- F segregated at the Σ3 (112)[1-10] symmetric tilt grain boundary in fcc Al, replacing Al at the most compressed boundary site, coverage of one solute atom per 0.78 nm²: r2SCAN (remark: this method missed its lab check; the solute relaxes over 1 Å off that site) E_seg relative to a substitutional site in bulk Al (negative if bound) -0.30 eV